The reaction O-H* + Hf(NMe2)4 → O-Hf(NMe2)3* + HNMe2 (Hf(NMe2)4 = tetrakis(dimethylamido)hafnium) at a full inhibitor layer of bis(dimethylamino)dimethylsilane (bound by SiMe2(NMe2)2 + H* → SiC4H12N* + C2H7N; 0.7 per nm²) on model SiOCH: methylated a-SiO2, 2.8 Si-CH3 nm⁻², 1.4 OH nm⁻² (A = 1.45 nm², P = 10 Pa) was studied in transition-state theory on optB88-vdW//r²SCAN+rVV10 (remark: not checked against measurements; from a constrained structure, not a true saddle; one patch of a glass that a learned potential made; the slab may have a lower form; the top may be a constrained point on the way into the layer; with estimated vibrations), where its E_a(from adsorbed state, 250 °C) in the Arrhenius rate law equals 0.57 eV, its log10 of the rate constant from the adsorbed state in s⁻¹ at 250 °C equals 4.4, its log10 of the backward rate constant (s⁻¹) at 250 °C equals -0.7 and its log10 of the reaction probability at 250 °C equals -4.9.
Within transition-state theory on rev-vdW-DF2//r²SCAN+rVV10, the reaction Hf(NEtMe)4 → C12H31HfN4* + H* (by C-H scission; Hf(NEtMe)4 = tetrakis(ethylmethylamido)hafnium) at a full inhibitor layer of butanethiol (bound by BuSH → C4H9S* + ½ H2; 5.7 per nm²), less one molecule per cell, on bare Ru(0001) surface (A = 1.57 nm², P = 10 Pa) (remark: not checked against measurements; with estimated vibrations) is found to have an E_a(from adsorbed state, 250 °C) in the Arrhenius rate law of 1.93 eV, a log10 of the rate constant from the adsorbed state in s⁻¹ at 250 °C of -8.9, a log10 of the backward rate constant (s⁻¹) at 250 °C of 8.6 and a log10 of the reaction probability at 250 °C of -24.3.
The reaction N-H* + WCl5 → N-WCl4* + HCl on a-Si3N4 with 4.3 NH2/nm² and 4.3 NH/nm² (A = 1.16 nm², P = 10 Pa) was studied in transition-state theory on r²SCAN+rVV10 (remark: this method missed its lab check on sticking probabilities; includes a surface proton's move; its edge-sharing tetrahedra may be unusually reactive; one patch of a glass that a learned potential made; other bonds change too; the slab has a lower form), where its E_a(from adsorbed state, 250 °C) in the Arrhenius rate law equals 0.79 eV, its log10 of the attempt frequency for reaction from the adsorbed state in s⁻¹ at 250 °C equals 12.9 and its log10 of the rate constant from the adsorbed state in s⁻¹ at 250 °C equals 5.3.
Within transition-state theory on r²SCAN+rVV10, the reaction O-H* + MoO2Cl2 → O-MoO2Cl* + HCl at a full inhibitor layer of 1,2,4-triazole (bound by triazole + OH* → C2H2N3* + H2O; 2.7 per nm²) on OH-terminated amorphous Al2O3 (7.2 OH nm⁻²) (A = 1.11 nm², P = 10 Pa) (remark: not checked against measurements; from a constrained structure, not a true saddle; one patch of a glass that a learned potential made; the slab has a lower form; with estimated vibrations) is found to have an E_a(from adsorbed state, 400 °C) in the Arrhenius rate law of 0.98 eV, a log10 of the attempt frequency for reaction from the adsorbed state in s⁻¹ at 400 °C of 13.2, a log10 of the rate constant from the adsorbed state in s⁻¹ at 400 °C of 5.9, a log10 of the backward rate constant (s⁻¹) at 400 °C of 11.0 and a log10 of the reaction probability at 400 °C of -2.3.
Within transition-state theory on r²SCAN+rVV10, the reaction Ru(tmm)(CO)3 → Ru(tmm)(CO)2* + CO* (Ru(tmm)(CO)3 = tricarbonyl(trimethylenemethane)ruthenium) at a full inhibitor layer of trichloro(propyl)silane (bound by Si(nPr)Cl3 → SiC3H7Cl2* + Cl*; 2.0 per nm²) on bare Cu(111) surface (A = 1.48 nm², P = 10 Pa) (remark: not checked against measurements; a spectator ligand has slipped on or left its metal; the inhibitors move aside, over an unknown barrier; with estimated vibrations) is found to have an E_a(from adsorbed state, 250 °C) in the Arrhenius rate law of 1.87 eV, a log10 of the attempt frequency for reaction from the adsorbed state in s⁻¹ at 250 °C of 13.0, a log10 of the rate constant from the adsorbed state in s⁻¹ at 250 °C of -5.0, a log10 of the backward rate constant (s⁻¹) at 250 °C of 12.7 and a log₁₀ of the forward reaction rate per surface site (s⁻¹) at 250 °C, back reaction ignored of -14.1.
Within transition-state theory on optB88-vdW//r²SCAN+rVV10, the reaction [C4H9O3P]H* + MoO2Cl2 → [C4H9O3P]MoO2Cl* + HCl at a full inhibitor layer of butylphosphonic acid (bound by BuPO3H2 + OH* → PC4H10O3* + H2O; 3.3 per nm²) on OH-terminated amorphous HfO2 (6.7 OH nm⁻²) (A = 1.19 nm², P = 10 Pa) (remark: not checked against measurements; an unconfirmed saddle; one patch of a glass that a learned potential made; with estimated vibrations) is found to have an E_a(from adsorbed state, 400 °C) in the Arrhenius rate law of 0.81 eV, a log10 of the rate constant from the adsorbed state in s⁻¹ at 400 °C of 7.2, a log10 of the backward rate constant (s⁻¹) at 400 °C of 9.7 and a log10 of the reaction probability at 400 °C of -5.4.
The reaction RuCp2 → C10H9Ru* + H* (by C-H scission, on the surface's metal atoms; RuCp2 = bis(cyclopentadienyl)ruthenium) on pristine TiN(100) (A = 1.16 nm², P = 10 Pa) was studied in transition-state theory on rev-vdW-DF2//r²SCAN+rVV10 (remark: this method missed its lab check on sticking probabilities), where its E_a(from adsorbed state, 250 °C) in the Arrhenius rate law equals 1.29 eV, its log10 of the rate constant from the adsorbed state in s⁻¹ at 250 °C equals 0.0 and its log10 of the reaction probability at 250 °C equals -11.1.
Within transition-state theory on rev-vdW-DF2//r²SCAN+rVV10, the reaction AlMe2(OiPr) → AlMe(OiPr)* + Me* (AlMe2(OiPr) = isopropoxodimethylaluminium) at a full inhibitor layer of (dimethylamino)trimethylsilane (bound by SiMe3(NMe2) → SiC5H14N* + ½ H2; 2.0 per nm²) on bare W(110) surface (A = 1.48 nm², P = 10 Pa) (remark: not checked against measurements; from a constrained structure, not a true saddle; the top may be a constrained point on the way into the layer; with estimated vibrations) is found to have an E_a(from adsorbed state, 250 °C) in the Arrhenius rate law of 0.73 eV, a log10 of the rate constant from the adsorbed state in s⁻¹ at 250 °C of 5.0, a log10 of the backward rate constant (s⁻¹) at 250 °C of -0.1 and a log₁₀ of the forward reaction rate per surface site (s⁻¹) at 250 °C, back reaction ignored of -4.7.
Within transition-state theory on rev-vdW-DF2//r²SCAN+rVV10, the reaction MoCl5 → MoCl4* + Cl* at a full inhibitor layer of trimethylamine (bound by NMe3 → C3H8N* + ½ H2; 3.3 per nm²), less one molecule per cell, on bare Mo(110) surface (A = 1.54 nm², P = 10 Pa) (remark: not checked against measurements; from a constrained structure, not a true saddle; other bonds change too; with estimated vibrations) is found to have an E_a(from adsorbed state, 400 °C) in the Arrhenius rate law of 0.41 eV, a log10 of the rate constant from the adsorbed state in s⁻¹ at 400 °C of 10.2, a log10 of the backward rate constant (s⁻¹) at 400 °C of 0.3 and a log10 of the reaction probability at 400 °C of 0.0.
Within transition-state theory on rev-vdW-DF2//r²SCAN+rVV10, the reaction O-H* + hexyne → O-(hexyne·H)* (hexyne = 3-hexyne) on Cu2O(100) with a bridging OH density of 5.6 nm⁻², as a model of the native oxide on Cu (A = 1.43 nm², P = 10 Pa) (remark: this method missed its lab check on sticking probabilities; a lower path may exist) is found to have an E_a(from adsorbed state, 250 °C) in the Arrhenius rate law of 1.28 eV, a log10 of the rate constant from the adsorbed state in s⁻¹ at 250 °C of -1.0, a log10 of the backward rate constant (s⁻¹) at 250 °C of -5.7 and a log10 of the reaction probability at 250 °C of -12.7.